Calculated properties

La3YAl4O12 (Im-3m) | SevenNet-0+D3(BJ) (machine-learned potential) (remark: doubtful: the cell and its end members may not have kept one structure) | alloy formation enthalpy from the Pm$\bar{3}$m parent compounds LaAlO$_3$ and YAlO$_3$ 1.786 meV per atom
LaYAl2O6 (P4/mmm) | DFT-PBE | alloy formation enthalpy from the Pm$\bar{3}$m parent compounds LaAlO$_3$ and YAlO$_3$ 4.311 meV per atom